ALD surface step MoF6* + H* → MoF5* + HF* on Mo(110) with 5.3 nm⁻² of preadsorbed H, 1.12 nm² cell / rev-vdW-DF2 (remark: this method missed its lab check on clean surfaces' barriers; only an estimate, as no saddle converged; further bonds break past the saddle) / activation energy Ea (reference: reactants adsorbed separately) 0.94 eV
hydrogenation of the surface acac ligand to Hacac* by H2O2*, leaving OOH*, on Ir(111), Hacac: acetylacetone (enol), acac: acetylacetonate / rev-vdW-DF2 (remark: this method missed its lab check; a lower minimum lies just before the saddle; the top lies below the separated reactants or products) / activation energy Ea (reference: reactants adsorbed separately) -0.11 eV
reaction Ru(chd)* + O* → Ru(cyclo[CH2CHCHCHCHCH])* + OH* on Ru(10-11), chd: 1,3-cyclohexadiene / RPBE//rev-vdW-DF2 / activation energy Ea (reference: reactants adsorbed separately) 1.01 eV
the reaction Rh(acac)(CO)2* + O* → Rh(CH3C(O)CHC(CH2)O)(CO)2* + OH* on Rh(111), acac: acetylacetonate / RPBE//rev-vdW-DF2 (remark: the barrier may be too low, as DFT didn't follow the whole path) / activation energy Ea (reference: reactants adsorbed separately) 0.96 eV